Simulation summary

We ran DFT-LDA on substitutional mercury on the indium site (next to 2 Ir) in BaIrIn4 (space group Pmma, no. 51) (1 in 16) (remark: doubtful: it includes the strain energy of another functional's geometry) and found that its substitution energy is 0.27 eV.
When D022 MoNi3 (space group I4/mmm, no. 139) is calculated with MACE-MPA-0 (machine-learned potential), the elastic constant C44 is 136.7 GPa, the Poisson's ratio (Hill average) is 0.319, the longitudinal speed of sound in a polycrystal is 6.470 km/s, the transverse speed of sound in a polycrystal is 3.335 km/s and the elastic Debye temperature is 485.4 K.
When a nanosheet of PtSSe (space group P-3m1, no. 164) (2 layers) is calculated with r2SCAN+D3(BJ), the mean distance to the nearest neighbour is 2.439 Å, the height between the outermost atoms is 8.120 Å and the mean spacing of the layers is 5.599 Å.
When the (010) surface of ZrGa2 (space group Cmmm) (19.2 Å film) is calculated with r²SCAN, the mean distance to the nearest neighbour is 2.776 Å, the distance between the film's outermost nuclei is 17.35 Å and the shortest distance between two atoms is 2.715 Å.
We ran HSE12 on a sheet of ZrS2I2 and found that its ionization energy is 6.95 eV.
We ran r2SCAN+SOC on substitutional cadmium on the molybdenum site in β-MoB2 (space group R-3m, no. 166) (1 in 8) and found that its density of states within about 0.4 eV of the Fermi level is 0.241 states/eV per atom.
We ran r²SCAN on the (110) surface of Cu2O3 (space group Fdd2, no. 43) (14.9 Å film) and found that its electron affinity is 7.20 eV.
When substitutional cadmium on the aluminum site (next to 6 Al, 6 Cu and 2 Ni) in Ir2NiCu2Al5 (space group Amm2, no. 38) (1 in 20) is calculated with r²SCAN, the substitution energy is 0.85 eV.